DFT results

We ran r2SCAN+rVV10 on monoclinic Cs3Ce2PuSe6 (#12) and found that its net spin moment is 0.58 μB/atom.
When trigonal Ra3Gd2MoO9 (#164) is calculated with r2SCAN, the net spin moment is 0.93 μB/atom.